Calculations on AgBi2VO6 (Cc, No. 9) with r2SCAN meta-GGA yield a ΔE_f of -1.6 eV atom⁻¹.